DFT results

When a (110) film of Ti4CuZn (about 10 Å thick, with Ni for the outermost Cu) is calculated with r²SCAN, the net magnetic moment μ is 0.3 μB/atom.
We ran GGA-PBEsol on Pd2TeSe2S (space group P21) and found that its N(E) within ~0.4 eV of EF is 0.371 states/eV per atom.
We ran PET-MAD-S 1.6 (machine-learned potential) on copper at the zinc position in defect chalcopyrite zinc gallium selenide (1 in 5) and found that its energy of substitution is 1.4 eV.
We ran WC on the (11-20) surface of Ga5N2PAs2 (space group R3m) (7.3 Å film) and found that its ionization potential (IP) is 5.1 eV.
We ran HSE on the (010) facet of Ag₂CdSiSeTe₃ (space group Cm) (17.5 Å film) and found that its ionization potential (IP) is 5.7 eV.
We ran HISS+SOC on the (100) facet of MgY₂Cu₂ (space group P4/mbm) (11.4 Å film) (remark: doubtful: it includes the strain energy of another functional's geometry) and found that its specific surface energy is 1.3 J/m^2.
We ran r2SCAN+SOC on the (100) surface of LaRh2Si2N (space group I4/mmm) (8.0 Å film) and found that its workfunction is 4.0 eV.
When La₃RhAg₂In₃ (space group P6̄2m) is calculated with r²SCAN, the ΔHf is -0.6 eV atom⁻¹.
When the (101) facet of MoCo₃Al₂ (space group P4/mmm) (13.1 Å film) is calculated with HSE (remark: doubtful), the workfunction is 4.0 eV.
When ZrCo₄P₂ (space group P4₂/mnm) is calculated with PBEsol+DMFT, the largest screened d-shell local moment in the paramagnetic phase is 0.246 μB, the max. instantaneous d moment is 1.415 μB and the mass enhancement m*/m is 1.419.
When the (100) facet of FeCo₈ (space group I4/mmm) (7.4 Å film) is calculated with HSE (remark: doubtful: the run may have ended in a false, metastable or unconverged electronic or spin state), the N(E) within ~0.2 eV of EF is 0.248 states/eV per atom, the spin polarization near the Fermi level is -19.18 % and the maximum site-projected spin moment is 3.187 μB.
We ran SOGGA on the (101̄0) facet of Zr₂Ge (space group P6̄2m) (19.2 Å film) (remark: doubtful: it includes the strain energy of another functional's geometry) and found that its specific surface energy is 2.1 J/m^2.